At the HSE06 level, lutetium orthotantalate(010) (space group Pc) (10.1 Å thick film) shows a calculated Eg (direct) of 5.450 eV.
At the HSE06@PBE level, an ultrathin sheet of Hf3S5Se (space group Cm) (2-layer stack) shows an ionisation energy of 6.5 eV.